First-principles data

OH-terminated amorphous SiO2 (4.1 OH nm⁻²), reaction C6H15OSi* + H* → C6H16OSi at a full inhibitor layer of butyl(dimethylamino)dimethylsilane (bound by SiMe2(nBu)(NMe2) + H* → SiC6H15* + C2H7N; 2.1 per nm²), supercell area of 1.45 nm² by transition-state theory on HSE06-D3(BJ)//r2SCAN+rVV10 (remark: r2SCAN+rVV10 missed its lab check on layers' densities and losses; a higher saddle may lie on the way; an unconfirmed saddle; one patch of a glass that a learned potential made; the saddle covers only part of the step; the slab has a lower form; with estimated vibrations) -> base-10 logarithm of the per-site net rate in s⁻¹ at 150 °C, assuming no competing reactions -14.7, base-10 logarithm of the per-site net rate in s⁻¹ at 250 °C, assuming no competing reactions -8.1, base-10 logarithm of the per-site net rate in s⁻¹ at 350 °C, assuming no competing reactions -3.7, base-10 logarithm of the per-site net rate in s⁻¹ at 450 °C, assuming no competing reactions -0.9
bare W(110) surface, reaction HfCp(OMe)3 → C8H13HfO3* + H* (by C-H scission; HfCp(OMe)3 = (cyclopentadienyl)trimethoxohafnium) at a full inhibitor layer of butanethiol (bound by BuSH → C4H9* + S* + ½ H2; 2.7 per nm²), at a gas pressure of 10 Pa, in a 1.48 nm² simulation cell by transition-state theory on rev-vdW-DF2//r2SCAN+rVV10 (remark: not checked against measurements; assumes that the H is carried off; with estimated vibrations) -> base-10 logarithm of the per-site net rate in s⁻¹ at 150 °C, assuming no competing reactions -10.4, base-10 logarithm of the per-site net rate in s⁻¹ at 250 °C, assuming no competing reactions -9.8, base-10 logarithm of the per-site net rate in s⁻¹ at 350 °C, assuming no competing reactions -9.4
bare Ru(0001) surface, reaction [C2H5O]* + HfI4 → I* + [C2H5O]HfI3 at a full inhibitor layer of ethanol (bound by EtOH → C2H5O* + ½ H2; 5.7 per nm²), less one molecule per cell,, at a gas pressure of 10 Pa, in a 1.57 nm² simulation cell by transition-state theory on optB88-vdW//r2SCAN+rVV10 (remark: not checked against measurements; a lower path may exist; from a constrained structure, not a true saddle; the separated products may be too high; the top may be a constrained point on the way into the layer; with estimated vibrations) -> base-10 logarithm of the per-site net rate in s⁻¹ at 150 °C, assuming no competing reactions -0.5, base-10 logarithm of the per-site net rate in s⁻¹ at 250 °C, assuming no competing reactions -0.8, base-10 logarithm of the per-site net rate in s⁻¹ at 350 °C, assuming no competing reactions -1.0
TiN(111), with a full layer of O in the places of the next N, and H on one O in three, reaction O-H* + RuCpEt(CO)2 → O-Ru(C5H5)(CO)2* + C2H6 (RuCpEt(CO)2 = dicarbonyl(cyclopentadienyl)(ethyl)ruthenium), 0.93 nm² cell, gas at 10 Pa by transition-state theory on optB88-vdW//r2SCAN+rVV10 (remark: r2SCAN+rVV10 missed its lab check on sticking probabilities; a structure isn't fully relaxed; with estimated vibrations) -> base-10 logarithm of the per-site net rate in s⁻¹ at 150 °C, assuming no competing reactions -20.0, base-10 logarithm of the per-site net rate in s⁻¹ at 250 °C, assuming no competing reactions -16.7, base-10 logarithm of the per-site net rate in s⁻¹ at 350 °C, assuming no competing reactions -14.4, base-10 logarithm of the per-site net rate in s⁻¹ at 450 °C, assuming no competing reactions -12.7
a-Si3N4 slab terminated by NH2 (4.3 nm⁻²) and NH (4.3 nm⁻²), reaction C5HF6O2* + H2O → Hhfac + OH* at a full inhibitor layer of hexafluoroacetylacetone (enol) (bound by Hhfac + NH2* → C5HO2F6* + NH3; 1.7 per nm²), at a gas pressure of 10 Pa, in a 1.16 nm² simulation cell by transition-state theory on optB88-vdW//r2SCAN+rVV10 (remark: r2SCAN+rVV10 missed its lab check on layers' densities and losses; its edge-sharing tetrahedra may be unusually reactive; one patch of a glass that a learned potential made; the slab has a lower form) -> base-10 logarithm of the per-site net rate in s⁻¹ at 150 °C, assuming no competing reactions -10.3, base-10 logarithm of the per-site net rate in s⁻¹ at 250 °C, assuming no competing reactions -8.3, base-10 logarithm of the per-site net rate in s⁻¹ at 350 °C, assuming no competing reactions -7.0, base-10 logarithm of the per-site net rate in s⁻¹ at 450 °C, assuming no competing reactions -6.1
bare Cu(111) surface, reaction Ru(dmbd)(CO)3 → Ru(dmbd)(CO)2* + CO* (Ru(dmbd)(CO)3 = tricarbonyl(2,3-dimethylbutadiene)ruthenium) at a full inhibitor layer of pyridine (bound by pyridine → C5H4N* + ½ H2; 4.7 per nm²), at a gas pressure of 10 Pa, in a 1.48 nm² simulation cell by transition-state theory on r2SCAN+rVV10 (remark: not checked against measurements; from a constrained structure, not a true saddle; the final products' energy is unknown; with estimated vibrations) -> base-10 logarithm of the per-site net rate in s⁻¹ at 150 °C, assuming no competing reactions -40.3, base-10 logarithm of the per-site net rate in s⁻¹ at 250 °C, assuming no competing reactions -33.3, base-10 logarithm of the per-site net rate in s⁻¹ at 350 °C, assuming no competing reactions -28.5
OH-terminated amorphous HfO2 (6.7 OH nm⁻²), reaction Hf(NMe2)4 → HfC8H24N4(H)* (in which the surface's O-H bond parts, with what it took from the surface in brackets; Hf(NMe2)4 = tetrakis(dimethylamido)hafnium) at a full inhibitor layer of methanesulfonic acid (bound by MeSO3H + OH* → CH3SO3* + H2O; 4.2 per nm²), less one molecule per cell,, at a gas pressure of 10 Pa, in a 1.19 nm² simulation cell by transition-state theory on r2SCAN+rVV10 (remark: not checked against measurements; one patch of a glass that a learned potential made; the product can fall back, so it assumes a further step that takes 1 s; the reference layer relaxed to a lower form; with estimated vibrations) -> base-10 logarithm of the per-site net rate in s⁻¹ at 150 °C, assuming no competing reactions -7.4, base-10 logarithm of the per-site net rate in s⁻¹ at 250 °C, assuming no competing reactions -9.9, base-10 logarithm of the per-site net rate in s⁻¹ at 350 °C, assuming no competing reactions -11.7
OH-terminated amorphous Al2O3 (7.2 OH nm⁻²), reaction Mo(MeCp)(CO)2(NO) → Mo(MeCp)(CO)(NO)* + CO (Mo(MeCp)(CO)2(NO) = dicarbonyl(methylcyclopentadienyl)(nitrosyl)molybdenum) at a full inhibitor layer of acetylacetone (enol) (bound by Hacac + OH* → C5H7O2* + H2O; 3.6 per nm²), at a gas pressure of 10 Pa, in a 1.11 nm² simulation cell by transition-state theory on optB88-vdW//r2SCAN+rVV10 (remark: not checked against measurements; a surface atom is drawn up, over an unknown barrier; an unconfirmed saddle; one patch of a glass that a learned potential made; the slab has a lower form; with estimated vibrations) -> base-10 logarithm of the per-site net rate in s⁻¹ at 150 °C, assuming no competing reactions -21.8, base-10 logarithm of the per-site net rate in s⁻¹ at 250 °C, assuming no competing reactions -18.1, base-10 logarithm of the per-site net rate in s⁻¹ at 350 °C, assuming no competing reactions -15.6
Cu2O(100) with 5.6 bridging OH/nm² (model of native copper oxide), reaction O-H* + Ru(tmm)(CO)3 → O-Ru(CO)3(tmm·H)* (Ru(tmm)(CO)3 = tricarbonyl(trimethylenemethane)ruthenium) at a full inhibitor layer of acetylacetone (enol) (bound by Hacac + OH* → C5H7O2* + H2O; 2.8 per nm²), at a gas pressure of 10 Pa, in a 1.43 nm² simulation cell by transition-state theory on HSE06-D3(BJ)//r2SCAN+rVV10 (remark: not checked against measurements; a higher saddle may lie on the way; from a constrained structure, not a true saddle; the product can fall back, so it assumes a further step that takes 1 s; the true top may be higher; with estimated vibrations) -> base-10 logarithm of the per-site net rate in s⁻¹ at 150 °C, assuming no competing reactions -40.6, base-10 logarithm of the per-site net rate in s⁻¹ at 250 °C, assuming no competing reactions -35.5, base-10 logarithm of the per-site net rate in s⁻¹ at 350 °C, assuming no competing reactions -32.0